Simulation summary

Q: What does DFT-LDA give for B1 MgO with 6 substitutional Be on the Mg sublattice per 16-formula-unit supercell (most favorable arrangement found, cell and ions relaxed, space group P1, referred to pseudo-cubic axes a ≤ b ≤ c) (remark: not checked against measurements; the rock-salt cell is probably only metastable; the rock-salt cell is far from its ideal form; includes local shifts around the defects)?
A: The mean polar displacement Δ_Mg along c is 0.110 Å and the ionic contribution to the polarization based on formal charges is 31.7 μC/cm².